Computed values

Calculations on an O atom (bonded to 2 In and 2 Ga; to 3 In and 2 Ga without the defect; 3.50 Å from the defect) at an O vacancy holding one H (charge +1; as H on metal; the missing O was bonded to 2 In and 2 Ga; nearest metals Ga at 1.8 Å, Ga at 2.6 Å, In at 2.7 Å, Ga at 3.5 Å and Ga at 3.5 Å) in a-In-Ga-O (cation ratio In:Ga = 2:1) with LAK on r2SCAN geometries (remark: such values missed their lab check; a learned potential made the glass; includes a lasting rearrangement of the glass) yield a quadrupole coupling C_Q of ¹⁷O of -3.60 MHz.

With hybrid DFT (HSE06), we obtain for Si_Al defect near the interface between amorphous Al2O3 and the amorphous SiO2 beneath it (layer: amorphous Al2O3, distance from interface 2: 1.7 Å, bonded atoms: 4 O) (remark: one site in one model; this method missed its lab check) an isotropic Al-27 hyperfine coupling of the atom with the most spin (charge state 0) of 492.5 MHz.